GaN, Pt_i, q = +4 by DFT (r2SCAN) (remark: such values missed their lab check) => N 1s E_B(defective) − E_B(pristine) in the initial-state picture for an atom 2.1 Å from the defect centre 2.13 eV, mean N 1s BE shift vs. defect-free bulk in the initial-state approximation (2 atoms 2.2 Å from the defect centre, lower-valued of 2 groups at this distance) 2.54 eV, initial-state ΔE_B(N 1s) w.r.t. perfect crystal (avg. of 2 atoms at r = 2.2 Å from defect center, higher-valued of 2 site types at this r) 2.73 eV, N 1s E_B(defective) − E_B(pristine) in the initial-state picture for an atom 2.4 Å from the defect centre 2.52 eV, N 1s E_B(defective) − E_B(pristine) in the initial-state picture for an atom 3.8 Å from the defect centre 1.29 eV